DFT results

- clean a-HfO2 surface, bis(ethylcyclopentadienyl)ruthenium adsorbed, 1.19 nm² cell: ωB97M-V//r²SCAN+rVV10 (remark: not checked against measurements; crowded by its periodic images; one patch of a glass that a learned potential made) energy of molecular adsorption, with negative values meaning bound -1.56 eV
- bare tungsten(110), trimethylaluminium adsorbed on a full inhibitor layer of aniline (bound by aniline → C6H6N* + ½ H2; 2.7 per nm²), less one molecule per cell,, 1.48 nm² cell: optB88-vdW//r²SCAN+rVV10 (remark: not checked against measurements) energy of molecular adsorption, with negative values meaning bound -1.72 eV
- bare (100) face of TiN, bis(acetylacetonato)dioxomolybdenum adsorbed, 1.78 nm² cell: optB88-vdW//r²SCAN+rVV10 (remark: not checked against measurements; crowded by its periodic images; the adsorbed molecule has a nearly broken bond) energy of molecular adsorption, with negative values meaning bound -5.05 eV
- w-CoO(0001) with a bridging OH density of 5.7 × 10¹⁴ cm⁻² (Co native oxide model), (1,3-cyclohexadiene)(p-cymene)ruthenium adsorbed, 1.40 nm² cell: r²SCAN+rVV10 (remark: not checked against measurements) energy of molecular adsorption, with negative values meaning bound -1.26 eV
- methyl-terminated amorphous SiO2 with residual OH (2.8 Si-CH3 and 1.4 OH per nm²), a model of SiOCH, Si(NCO)4 adsorbed, 1.45 nm² cell: r²SCAN+rVV10 (remark: not checked against measurements; one patch of a glass that a learned potential made; the slab may have a lower form) energy of molecular adsorption, with negative values meaning bound -0.93 eV
- bare Ru(0001), tris(acetylacetonato)rhodium adsorbed on a full inhibitor layer of (dimethylamino)trimethylsilane (bound by SiMe3(NMe2) → SiC5H14N* + ½ H2; 1.9 per nm²), less one molecule per cell,, 1.57 nm² cell: optB88-vdW//r²SCAN+rVV10 (remark: not checked against measurements) energy of molecular adsorption, with negative values meaning bound -1.63 eV
- amorphous Si3N4 with 4.3 NH2 and 4.3 NH per nm², H2 adsorbed on a full inhibitor layer of butyltrihydroxysilane (bound by Si(nBu)(OH)3 + NH2* → SiC4H11O3* + NH3; 3.4 per nm²), 1.16 nm² cell: rev-vdW-DF2//r²SCAN+rVV10 (remark: r2SCAN+rVV10 missed its lab check on layers' densities and losses; one patch of a glass that a learned potential made; the slab has a lower form) energy of molecular adsorption, with negative values meaning bound -0.03 eV
- Si(100)-(2×1), with one H on each dimer atom, carrying the product of Si-H* + Ru(tmm)(CO)3 → Si-Ru(CO)3(tmm·H)*, H2 adsorbed, 1.18 nm² cell: HSE06-D3(BJ)//r²SCAN+rVV10 (remark: not checked against measurements; the precursor's own reaction is doubtful) energy of molecular adsorption, with negative values meaning bound -0.05 eV
- bare copper(111), RuO4 adsorbed on a full inhibitor layer of 1-octanethiol (bound by OctSH → C8H17S* + ½ H2; 6.1 per nm²), 1.48 nm² cell: r²SCAN+rVV10 (remark: not checked against measurements) energy of molecular adsorption, with negative values meaning bound -0.73 eV
- dimerized (100) face of Si0.5Ge0.5 (2×1 reconstruction, every dimer atom singly Cl-terminated), SiCl4 adsorbed, 1.22 nm² cell: optB88-vdW//r²SCAN+rVV10 (remark: not checked against measurements; one random arrangement of the alloy) energy of molecular adsorption, with negative values meaning bound -0.38 eV
- disordered RuO2 layer on Ru(0001), with 3.8 OH per nm² (a model of ruthenium's native oxide), bis(ethylcyclopentadienyl)ruthenium adsorbed on a full inhibitor layer of pyridine (bound by pyridine → pyridine*; 1.9 per nm²), less one molecule per cell,, 1.57 nm² cell: optB88-vdW//r²SCAN+rVV10 (remark: not checked against measurements; its electronic state is in doubt; one patch of a glass that a learned potential made) energy of molecular adsorption, with negative values meaning bound -1.67 eV
- amorphous WO3 with 4.1 OH per nm² (a model of tungsten's native oxide), carrying the product of O-H* + MoOCl4 → O-MoOCl3* + HCl, H2 adsorbed, 1.46 nm² cell: ωB97M-V//r²SCAN+rVV10 (remark: not checked against measurements; one patch of a glass that a learned potential made; the precursor's own reaction is doubtful; the reference surface relaxed to a lower form) energy of molecular adsorption, with negative values meaning bound -0.13 eV